Simulation summary

Q: What does RPBE on r²SCAN geometries give for Ag on Si's site in NbSi2 (space group P6222) (rich limits set by the pure elements or spontaneous vacancies, ignoring other compounds) (remark: not checked against measurements)?
A: The heat of solution of bulk silver at the Nb-rich limit is 1.35 eV and the heat of solution of bulk silver at the Si-rich limit is 2.14 eV.